Q: What does HSE06@PBE give for InBAsP (Pmn21) (-2.4% biaxial strain in the (001) plane)?
A: The calculated minimum vertical band gap is 0.931 eV.

Q: What does LDA give for InB<sub>3</sub>P<sub>4</sub> (R3m)?
A: The DOS near E<sub>F</sub> (about ±0.2 eV) is 0.205 states/eV per atom.

Task: estimate the r²SCAN result for Li<sub>2</sub>NbSe<sub>2</sub> (P-4m2) ((001) biaxial strain, ε = +1.6%).
Answer: unit-cell parameter a 4.236 Å, unit-cell edge length c 5.802 Å, D<sub>calc</sub> 4.222 g/cm3, mean nearest-neighbour (NN) spacing 2.563 Å, shortest Li–X distance (X in the first shell) 2.588 Å and longest Li–neighbour distance in the first coordination sphere 2.588 Å

Task: estimate the r²SCAN result for CsTlBr<sub>3</sub> (Fm-3m).
Answer: m<sub>h</sub>* (harmonic average over directions) 0.541 m0

Task: estimate the r²SCAN result for HfZr2TiO8 (Cm) (+1.5% biaxial strain in the (010) plane, other dimensions held).
Answer: E<sub>strained</sub> − E<sub>unstrained</sub> 7.525 meV per atom and ⟨σ<sub>∥</sub>⟩ (tension positive) 6.115 GPa

Task: estimate the revPBE+D3(BJ) result for SrGa<sub>2</sub>As<sub>2</sub> (P2<sub>1</sub>/c).
Answer: m<sub>h</sub>* (harmonic average over directions) 0.582 m0

Q: What does GGA-PBE give for Li<sub>8</sub>SiGeO<sub>8</sub> (Amm2) (under uniaxial strain of -1.6% in the [010] direction)?
A: The calculated minimum vertical band gap is 4.734 eV.

Task: estimate the rSCAN result for TaMoS<sub>3</sub>Se (P3m1).
Answer: calculated bandgap energy 0.00 eV